Simulation summary

Task: estimate the HSE06 result for Ca2SnGeS4 [P2/m] (on the lattice of Ca2SnGeSe4).
Answer: frequency of the lowest Γ-point optical mode (negative values denote imaginary frequencies) -117.4 1/cm

Q: What does r²SCAN give for In4NAs3 [Pmm2, No. 25]?
A: The ρ is 5.881 g/cm3, the nearest-neighbor distance averaged over all atoms is 2.411 Å, the lattice parameter along the a axis is 4.113 Å, the unit-cell edge length b is 8.327 Å, the unit cell dimension c is 5.755 Å and the average distance from the As site to its 4 nearest neighbors is 2.623 Å.

Q: What does PBEsol give for TiRh4 [I4/m, No. 87]?
A: The near-Fermi-level density of states (DOS, window half-width ≈ 0.2 eV) is 0.748 states/eV per atom, the Voigt–Reuss–Hill shear modulus is 131.0 GPa, the Hill Young's modulus E_H is 336.9 GPa, the C11 is 410.6 GPa, the C12 is 171.6 GPa and the C13 is 206.2 GPa.

Task: estimate the PET-OMat-S (machine-learned potential) result for GaAl3P2Sb2 [Cm, No. 8] (remark: without LO-TO splitting).
Answer: highest-frequency Γ mode without LO–TO splitting 412 1/cm